- the product complex of the gas-phase ligand exchange InCl3 + GeH4 → InHCl2 + GeH3Cl, singlet: ωB97M-V//ωB97X-D3(BJ) (remark: not checked against measurements) 298 K enthalpy referenced to the isolated reactants -28.0 kJ mol⁻¹
- encounter complex of PtCl2(CO) and HBr en route to the oxidative-addition product PtHBrCl2(CO) in the gas phase, in the singlet electronic state: r2SCAN-D4//ωB97X-D3(BJ) (remark: not checked against measurements) 298 K enthalpy referenced to the isolated reactants -81.5 kJ mol⁻¹
- post-reaction complex for the gas-phase ligand metathesis RuCl2(CO)3 + Al(CH3)3 → Ru(CH3)Cl(CO)3 + Al(CH3)2Cl, in the singlet electronic state: PW6B95-D3(BJ)//ωB97X-D3(BJ) (remark: not checked against measurements) 298 K enthalpy referenced to the isolated reactants -246.2 kJ mol⁻¹
- reactant complex of the gas-phase protolysis Pt(MeCp)(CH3)F2 + HF → Pt(MeCp)F3 + CH4, in the singlet electronic state: PBE0-D3(BJ)//ωB97X-D3(BJ) (remark: not checked against measurements) 298 K enthalpy referenced to the isolated reactants -66.7 kJ mol⁻¹
- reactant complex (RC) for the ligand-exchange reaction CrO2Cl2 + AlI3 → CrO2ClI + AlClI2 in the gas phase, in the singlet electronic state: r2SCAN-D4//ωB97X-D3(BJ) (remark: not checked against measurements) 298 K enthalpy referenced to the isolated reactants -78.4 kJ mol⁻¹
- the product complex of the gas-phase protolysis Ta(N(CH3)2)5 + CH3OH → Ta(N(CH3)2)4(CH3O) + HN(CH3)2, singlet: PW6B95-D3(BJ)//ωB97X-D3(BJ) (remark: not checked against measurements) 298 K enthalpy referenced to the isolated reactants -112.2 kJ mol⁻¹
- the product complex of the gas-phase abstraction Ti(CH3)2Cp2 + O → Ti(CH2)(CH3)Cp2 + OH, triplet: PW6B95-D3(BJ)//ωB97X-D3(BJ) (remark: not checked against measurements) 298 K enthalpy referenced to the isolated reactants -46.2 kJ mol⁻¹
- product complex in the Zr(SiCl3)F3 + HF silylation channel of the gas-phase ZrF4 + SiHCl3 reaction, in the singlet electronic state: PW6B95-D3(BJ)//ωB97X-D3(BJ) (remark: not checked against measurements) 298 K enthalpy referenced to the isolated reactants 151.9 kJ mol⁻¹
- CoCl2·(CH3)3CNH2 reactant complex preceding gas-phase protolysis to Co((CH3)3CNH)Cl + HCl, S = 3/2: r2SCAN-D4//ωB97X-D3(BJ) (remark: not checked against measurements) 298 K enthalpy referenced to the isolated reactants -135.7 kJ mol⁻¹
- the reactant complex of the gas-phase silylation RuF5 + SiHCl3 → Ru(SiCl3)F4 + HF, quartet: PBE0-D3(BJ)//ωB97X-D3(BJ) (remark: not checked against measurements) 298 K enthalpy referenced to the isolated reactants -71.6 kJ mol⁻¹
- gas-phase ligand-exchange intermediate (reactants ReF6 + AlH3, products ReHF5 + AlH2F), doublet, both the original and the newly formed bonds present: r2SCAN-D4//ωB97X-D3(BJ) (remark: not checked against measurements; strong spin-orbit coupling is left out) 298 K enthalpy referenced to the isolated reactants -117.1 kJ mol⁻¹
- gas-phase ligand-exchange intermediate (reactants ReCl5 + AlI3, products ReCl4I + AlClI2), spin triplet, original bonds retained alongside the new ones: PW6B95-D3(BJ)//ωB97X-D3(BJ) (remark: not checked against measurements; strong spin-orbit coupling is left out) 298 K enthalpy referenced to the isolated reactants -101.3 kJ mol⁻¹
- reactant complex (RC) for the insertion reaction Al(CH3)2Cl + SiHCl → Al(SiHClCH3)(CH3)Cl in the gas phase, in the singlet electronic state: PW6B95-D3(BJ)//ωB97X-D3(BJ) (remark: not checked against measurements) 298 K enthalpy referenced to the isolated reactants -111.4 kJ mol⁻¹
- reactant complex (RC) for the ligand-exchange reaction AlH(CH3)2 + BBr3 → AlH(CH3)Br + BBr2CH3 in the gas phase, in the singlet electronic state: PW6B95-D3(BJ)//ωB97X-D3(BJ) (remark: not checked against measurements) 298 K enthalpy referenced to the isolated reactants -132.4 kJ mol⁻¹
- pre-reaction adduct of Rh(Me-amd)(CO)2 and HBr on the gas-phase oxidative-addition path to RhH(Me-amd)Br(CO)2, singlet; Me-amd: N,N'-dimethylacetamidinate: PW6B95-D3(BJ)//ωB97X-D3(BJ) (remark: not checked against measurements) 298 K enthalpy referenced to the isolated reactants -32.0 kJ mol⁻¹
- the reactant complex of the gas-phase protolysis IrCl3 + (CH3)3CNH2 → Ir((CH3)3CNH)Cl2 + HCl, triplet: PW6B95-D3(BJ)//ωB97X-D3(BJ) (remark: not checked against measurements; strong spin-orbit coupling is left out) 298 K enthalpy referenced to the isolated reactants -185.0 kJ mol⁻¹
- intermediate along the gas-phase ligand metathesis IrF6 + Al(N(CH3)2)3 → Ir(N(CH3)2)F5 + Al(N(CH3)2)2F, quartet, whose only reacting bonds are the old Al-N and the new Al-F: PBE0-D3(BJ)//ωB97X-D3(BJ) (remark: not checked against measurements; spin-contaminated; strong spin-orbit coupling is left out) 298 K enthalpy referenced to the isolated reactants -402.4 kJ mol⁻¹
- gas-phase ligand-exchange intermediate (reactants B(CH2CH3)2(CH3) + Zn(C2H5)2, products B(CH2CH3)3 + Zn(C2H5)(CH3)), spin multiplicity 1, containing both the breaking and the forming bonds: PBE0-D3(BJ)//ωB97X-D3(BJ) (remark: not checked against measurements) 298 K enthalpy referenced to the isolated reactants -7.9 kJ mol⁻¹
- reactant complex (RC) for the ligand-exchange reaction CuI + TiCl4 → CuCl + TiCl3I in the gas phase, in the singlet electronic state: PBE0-D3(BJ)//ωB97X-D3(BJ) (remark: not checked against measurements) 298 K enthalpy referenced to the isolated reactants -85.3 kJ mol⁻¹
- product complex of the gas-phase protolysis Pt(MeCp)(CH3)3 + CH3C(O)OH → Pt(CH3C(O)O)(CH3)3 + MeCpH, singlet; MeCpH: 1-methylcyclopentadiene: PBE0-D3(BJ)//ωB97X-D3(BJ) (remark: not checked against measurements) 298 K enthalpy referenced to the isolated reactants -22.7 kJ mol⁻¹
- reactant-side complex (gas-phase protolysis, AlH(CH3)2 + CH3SH → Al(CH3S)(CH3)2 + H2), in the singlet electronic state: ωB97M-V//ωB97X-D3(BJ) (remark: not checked against measurements) 298 K enthalpy referenced to the isolated reactants -60.2 kJ mol⁻¹
- gas-phase ligand-exchange intermediate (reactants Mo(CH2CHCH2)4 + BH3, products MoH(CH2CHCH2)3 + BH2CH2CHCH2), spin multiplicity 1, containing both the breaking and the forming bonds: PW6B95-D3(BJ)//ωB97X-D3(BJ) (remark: not checked against measurements) 298 K enthalpy referenced to the isolated reactants -82.2 kJ mol⁻¹
- reactant complex of the gas-phase ligand exchange WH2Cp2 + AlI3 → WHCp2I + AlHI2, in the singlet electronic state: ωB97M-V//ωB97X-D3(BJ) (remark: not checked against measurements) 298 K enthalpy referenced to the isolated reactants -145.7 kJ mol⁻¹
- post-reaction complex of the abstraction TiI4 + GeH3 → TiI3 + GeH3I in the gas phase, spin-1/2 state: r2SCAN-D4//ωB97X-D3(BJ) (remark: not checked against measurements) 298 K enthalpy referenced to the isolated reactants -66.8 kJ mol⁻¹
- product complex of the gas-phase ligand exchange Co(Me-amd)2 + AlH3 → CoH(Me-amd) + AlH2(Me-amd), quartet; Me-amd: N,N'-dimethylacetamidinate: r2SCAN-D4//ωB97X-D3(BJ) (remark: not checked against measurements) 298 K enthalpy referenced to the isolated reactants -272.4 kJ mol⁻¹
- encounter complex of CoCl2 and HI en route to the oxidative-addition product CoHCl2I in the gas phase, S = 3/2: PBE0-D3(BJ)//ωB97X-D3(BJ) (remark: not checked against measurements) 298 K enthalpy referenced to the isolated reactants -42.8 kJ mol⁻¹
- reactant complex (RC) for the ligand-exchange reaction MoCl5 + In(CH3)3 → Mo(CH3)Cl4 + In(CH3)2Cl in the gas phase, spin-1/2 state: r2SCAN-D4//ωB97X-D3(BJ) (remark: not checked against measurements) 298 K enthalpy referenced to the isolated reactants -34.2 kJ mol⁻¹
- the product complex of the gas-phase abstraction Al(N(CH3)2)3 + O → Al(CH3NCH2)(N(CH3)2)2 + OH, triplet: r2SCAN-D4//ωB97X-D3(BJ) (remark: not checked against measurements) 298 K enthalpy referenced to the isolated reactants -403.4 kJ mol⁻¹
- the reactant complex of the gas-phase protolysis CuI + (CH3)2NNH2 → Cu(CH3N(CH3)NH) + HI, singlet: PW6B95-D3(BJ)//ωB97X-D3(BJ) (remark: not checked against measurements) 298 K enthalpy referenced to the isolated reactants -145.0 kJ mol⁻¹
- reactant complex of the gas-phase abstraction Ir(Me-amd)(CO)2 + OH → Ir(CH3NC(CH2)NCH3)(CO)2 + H2O, doublet; Me-amd: N,N'-dimethylacetamidinate: r2SCAN-D4//ωB97X-D3(BJ) (remark: not checked against measurements) 298 K enthalpy referenced to the isolated reactants -136.3 kJ mol⁻¹
- an intermediate of the gas-phase ligand exchange Hf(CH3O)2(CH3)2 + Al(CH3)3 → Hf(CH3O)(CH3)3 + Al(CH3O)(CH3)2, singlet, with both the old and the new bonds: PBE0-D3(BJ)//ωB97X-D3(BJ) (remark: not checked against measurements) 298 K enthalpy referenced to the isolated reactants -104.7 kJ mol⁻¹
- the reactant complex of the gas-phase ligand exchange WBr5 + SiH2I2 → WBr4I + SiH2BrI, doublet: PW6B95-D3(BJ)//ωB97X-D3(BJ) (remark: not checked against measurements; strong spin-orbit coupling is left out) 298 K enthalpy referenced to the isolated reactants -20.6 kJ mol⁻¹